AuZn5 (No. 189) by r²SCAN+SOC => volume 14.5 A^3/atom
perovskite Ti3AlC by r2SCAN => volume 14.5 A^3/atom
HfSeTe (P3m1), +3% biaxial strain in the (0001) plane by rVV10 => volume 29.9 A^3/atom
ZrZnSn2 (No. 123), pressure: 1.5 GPa by HSE06 => volume 20.8 A^3/atom
Zn2SSe (R3m) by AM05 => volume 21.0 A^3/atom
Al4AsSbBi2 (No. 10) by HSEsol => volume 22.7 A^3/atom
CsN3 (caesium azide) (No. 166) by SCAN+rVV10 => volume 26.8 A^3/atom
FePd2Al3 (No. 164) by PBEsol (remark: not the ground state) => volume 13.3 A^3/atom
MgSe (R3m) by vdW-DF-C09 => volume 26.5 A^3/atom
Sr4Ir4CdInSi2 (No. 107) by OFR2 => volume 23.9 A^3/atom
Hg6S2Te3Se (No. 1) by SevenNet-l3i5+D3(BJ) (machine-learned potential) => volume 30.8 A^3/atom
ZrAl3-type Pd3In (No. 139), (100) in-plane biaxial strain of +1% by r2SCAN => volume 16.1 A^3/atom
Ta2TiN3 (No. 190) by PBEsol => volume 10.9 A^3/atom
HfTi5C6 (No. 164) by PBEsol => volume 10.3 A^3/atom
Pt2CuIn (No. 123) by r2SCAN => volume 15.4 A^3/atom
MgLa2GaN (P4/mmm) by optPBE-vdW => volume 23.0 A^3/atom